Calculated properties

Calculations on GeAsSe (P-3m1) with HSE yield a computed energy band gap of 0.00 eV. With r²SCAN, we obtain for InNOZn (#29) a bulk modulus B of 137 GPa. With r²SCAN, we obtain for Al9Co2 (#14) a reflectivity at 58.4 nm (TDDFT) of 5.1 %, a reflectivity at 30.4 nm (TDDFT) of 0.20 %, an inverse absorption coefficient α⁻¹ at 58.4 nm from time-dependent density functional theory of 53.4 nm and an inverse absorption coefficient α⁻¹ at 30.4 nm from time-dependent density functional theory of 90.8 nm. Calculations on Ag4Pt2Zn (#139) with r²SCAN yield a square root of the Fermi-surface average of v_F² of 11.37 10⁵ m/s, a plasma frequency for light polarized along a of 7.72 eV, an intraband plasma frequency for b-axis polarisation of 7.72 eV and a plasma energy along the c direction of 7.44 eV. With r²SCAN, we obtain for MgTe7 (#5) a computed energy band gap of 0.92 eV. With Boltzmann equation in r²SCAN, we obtain for Bi4O8TeY2 (#123) (temperature: 300) an average lattice thermal conductivity at room temperature from the Boltzmann transport equation with r2SCAN of 3.01 W/(m K), a lattice contribution to the thermal conductivity along the least conducting axis at room temperature, calculated by solving the BTE with the r²SCAN functional of 0.76 W/(m K), a highest-to-lowest directional ratio of lattice thermal conductivity κl at room temperature obtained by solving the BTE with r2SCAN force constants of 5.46, an average relative linewidth ⟨Γ/ω⟩ at room temperature from the r2SCAN phonon Boltzmann equation of 4.38 % and a fraction of the phonon thermal conductivity carried by interband tunneling at room temperature (r2SCAN BTE) of 11.80 %. Calculations on CuPdO2 (Pmna) with r²SCAN+U yield a highest Γ-point phonon frequency without LO–TO splitting of 642 1/cm. With r²SCAN+U, we obtain for nickel dioxide (NiO2) (#87) a volume of 10.3 A^3/atom. Calculations on Tl2ReTcS4 (P1) with an optimally tuned hybrid (PBE-based) yield a tuned fraction of short-range exact exchange of 19.7 % and a spread Ω of the Wannier function used in the optimal tuning of 3.20 Å². Calculations on GaIrZn (#43) with r²SCAN yield a computed energy band gap of 0.00 eV. With DD-r²SCANH with spin-orbit coupling, we obtain for GaO (P63/mmc) a computed energy band gap of 2.95 eV. Calculations on LuYGaSbO7 (Imma) with r²SCAN yield a volume of 11.8 A^3/atom. Calculations on rhombohedral BFO (#161) (start: r²SCAN) with spin-polarised G₀W₀@r²SCAN yield a G0W0 quasiparticle energy of the lowest unoccupied d level measured from EC (r2SCAN start) of 0.00 eV. With r²SCAN, we obtain for Hg2In4Pb3 (P-3m1) a density of 9.79 g cm⁻³, an energy relative to competing phases of 16 meV atom⁻¹, an E_coh of 2.10 eV atom⁻¹ and a N(EF) of 0.41 per eV per atom. With GGA-PBEsol, we obtain for CsInSi7Te12 (#1) a total magnetic moment per atom of 0.00 Bohr magnetons per atom. With ensemble Monte Carlo (on r²SCAN's valleys corrected by HSE06), we obtain for ordered Mg0.5Zn0.5O (#156) (bands: hse06, direction: fastest, kelvin: 300, field: 300, length: 50) (remark: still rising where the simulation ends) an electron peak velocity v_peak of 2.20 10⁷ cm/s. Calculations on Ga2GePt2 (#164) with r²SCAN yield a density of 11.93 g cm⁻³, an energy relative to competing phases of 130 meV atom⁻¹, an E_coh of 4.63 eV atom⁻¹ and a N(EF) of 0.35 per eV per atom. With r²SCAN+rVV10, we obtain for Li2Sn2Te3 (#166) a ΔHf of -0.62 eV atom⁻¹. Calculations on CaCoGe (P4/nmm) with r²SCAN yield a modulus of rigidity of 44 GPa and a Young's modulus of 108 GPa. Calculations on the (10-10) face of Ni3Sn (#194) (NM calculation) with r²SCAN yield a surface energy of 1.47 J/m2. With HSEsol, we obtain for zinc-blende GaAs (F-43m) a computed lowest direct bandgap of 1.42 eV, a computed band gap in the presence of spin-orbit coupling of 1.30 eV, a density of 5.39 g cm⁻³ and an energy relative to competing phases of -450 meV atom⁻¹. Experiment gives GaAs (F-43m) a band gap of 1.43 eV (sphalerite, at Γ) and a density of 5.3161 g/cm³ (298 K, given as specific gravity). With HSE, we obtain for AlB2MoO6 (#148) a computed energy band gap of 3.79 eV. Calculations on CaH4Y (#123) with r²SCAN yield a total magnetic moment per atom of 0.00 Bohr magnetons per atom. With r²SCAN, we obtain for BaLu2O4 (#63) a volume of 15.0 A^3/atom. Calculations on CaCrP2O7 (P-1) with HSE yield a MFP below which phonons contribute 50% of κ_lat at 600 K (HSE06, BTE) of 6.8 nm and a fraction of the scattering of heat-carrying phonons arising from four-phonon (4ph) processes in an HSE06 Boltzmann transport calculation at 600 K of 27.6 %. With r²SCANh, we obtain for Ge2In4MgN8Zn (#6) a total magnetic moment per atom of 0.00 Bohr magnetons per atom. Calculations on A15 GeTa3 with r²SCAN yield a ΔHf of -0.20 eV atom⁻¹. With HSE, we obtain for Al2BeLa2O7 (#113) a ΔHf of -3.28 eV atom⁻¹. Calculations on Al14La6Sb19Sn20 (#164) with r²SCAN yield a modulus of rigidity of 27 GPa and a Young's modulus of 70 GPa. With r²SCAN+rVV10, we obtain for rock salt terbium antimonide a ΔHf of -1.41 eV atom⁻¹. With HSE, we obtain for Sb2Te3 (Pnma) a computed lowest direct bandgap of 0.72 eV. With r²SCAN, we obtain for the (010) face of orthorhombic cobalt ditelluride (#58) a surface energy of 0.45 J/m2.